Calculated properties

[GGA-PBEsol] Co₃NiSi₈ (I4/mmm), silicon-site germanium (Ge_Si), Ge doping level: 12.5%: lattice parameter a = 5.362 Å, unit cell dimension c = 10.68 Å, ⟨d⟩ from the doped site to its 4 NNs = 2.351 Å, change in cell volume per atom = 1.806 %
[r2SCAN meta-GGA] HfZrC (Pmn2₁), hafnium-site titanium (Ti_Hf), on 1 of 8 sublattice sites: density of states N(E) averaged over approximately EF ± 0.4 eV = 0.585 states/eV per atom
[PET-OMat-S (machine-learned potential)] Nb (Im-3m), W substituting for Nb, 1 in 32: energy of substitution = 0.00 eV
[GGA-PBE] lanthanum dicarbide, (001) surface slab, ~13 Å thick, outermost C replaced by Si: calculated Eg = 0.00 eV
[PBE+D3(BJ)] Mo4S5Te3 (P3m1), neutral Mo vacancy (site 1 of 4), 36-atom cell: calculated HOMO-LUMO energy gap ΔEHL = 0.000 eV
[GGA-PBE] MoGaSi (P3212): formation enthalpy = -0.28 eV atom⁻¹
[r2SCAN meta-GGA] (100) Nb₃MoCN₂ surface (I4mm), film thickness 4.4 Å: mean nearest-neighbour (NN) spacing = 2.112 Å, height difference between the highest and lowest nuclei in the film = 2.683 Å, smallest interatomic separation = 2.090 Å
[GGA-PBEsol] GaBi, (110) film, about 11 Å thick: calculated Eg = 0.00 eV
[r2SCAN meta-GGA] HfTaNbC₃ (I4mm), carbon-site boron (B_C) (next to 4 Hf, 1 Nb and 1 Ta), B doping level: 6.67%: density of states N(E) averaged over approximately EF ± 0.4 eV = 0.303 states/eV per atom
[r²SCAN+D3(BJ)] KYS2 (R-3m), (11-20) surface, 4.1 Å film: electron affinity = 2.00 eV
[SevenNet-0 (machine-learned potential)] InCu₃O₂ (R3̄m), oxygen-site nitrogen (N_O), on 1 of 8 sublattice sites: energy of substitution = 2.75 eV
[GGA-PBE] (100) Pt₂InAs surface (Pmn2₁), film thickness 3.7 Å (remark: doubtful: it includes the strain energy of another functional's geometry): surface energy per unit area = 0.65 J/m^2